| Formula | Space group | System | Functional | Remark | Surface energy σ [J/m^2] |
|---|---|---|---|---|---|
| Mg3MoO6(01-12) surface | R-3, no. 148 | - | r²SCAN | - | 1.10 |
| Mg2ZnSe2S(100) surface | Cmc2_1, no. 36 | - | r²SCAN | - | 0.49 |
| CuCdGaS3(110) surface | C222_1, no. 20 | - | r²SCAN | - | 0.51 |
| Fe3Co7(101) surface | C2/m, no. 12 | - | r²SCAN | - | 2.53 |
| Ti3V2Ge3(0001) surface | P6_3/mcm, no. 193 | - | GGA-PBEsol | - | 2.21 |
| MoPt2-type VPt2(013) surface | - | - | r²SCAN | - | 2.07 |
| luzonite Ga0.75Al0.25As(310) surface | P-43m, no. 215 | - | r²SCAN | - | 0.94 |
| Heusler Fe2MnGe(110) surface | - | - | r²SCAN | - | 1.73 |
| Ta2NiBe16 | R3m | (0001) surface, no spin | r²SCAN | - | 2.57 |
| YAl2Si2 | P-3m1 | (0001) surface | r²SCAN | - | 0.88 |
| Pr2InH2 | I4/mmm | (103) surface | r²SCAN | - | 0.93 |
| BaSiS3(10-1) surface | P2_1/c, no. 14 | - | r²SCAN+rVV10 | perhaps lowered by a distortion | 0.51 |